We ran r²SCAN+rVV10 on a (0001)-oriented surface of InS$_4$Sc$_2$Tl [P-6m2, No. 187] and found that its VBM depth below vacuum is 5.1 eV.
We ran r2SCAN meta-GGA on a (0001)-oriented surface of BiTe$_2$Tl [R-3m, No. 166] and found that its VBM depth below vacuum is 4.3 eV.